Simulation summary

compound & space group & theory & remark & result \\
\hline
Ir3In on amorphous Al2O3 & - & DFT (r2SCAN) & a learned potential made the glass; this method failed a lab check: effective work function on HfO₂ & EWF 4.42 eV \\
hexagonal molybdenum ditelluride (0001) with a hexagonal boron nitride (0001) overlayer & - & r²SCAN+rVV10 with HSE06 band edges & - & valence-band offset (BN minus MoTe$_2$) -2.27 eV; conduction-band offset (BN minus MoTe$_2$) 2.04 eV \\
V3CoB4 & Pmm2 & DFT (r2SCAN) & - & ρ$_{calc}$ 6.07 g/cm³; ΔE vs. competing phases 83 meV atom⁻¹; atomisation energy per atom 6.13 eV per atom; Fermi-level density of states 0.47 per eV per atom \\
Cu host with V solute at T = 550 K & - & DFT (r2SCAN) & - & grain boundary segregation free energy -0.332 eV; most negative segregation energy -0.405 eV; volume misfit of the solute atom 3.91 Å3 \\